crystal	symmetry	case	functional	remark	result
trigonal InGaAl6N8	P3m1	-	GGA-PBEsol	doubtful	ε∞ (isotropic average) 5.176; mean κ_lat (T = 300 K) 90.11 W m⁻¹ K⁻¹; κL (⊥ c, 300 K) 121.5 W m⁻¹ K⁻¹; directionally averaged lattice thermal conductivity at 300 K without isotope scattering 92.38 W m⁻¹ K⁻¹; long-wavelength refractive index n∞ averaged over polarisation directions 2.275
monoclinic CsRbLi4Br6	C2/m	lattice parameters set to CsRbLi4Cl6 values	GGA-PBEsol	-	ε∞ (isotropic average) 3.403; long-wavelength refractive index n∞ averaged over polarisation directions 1.845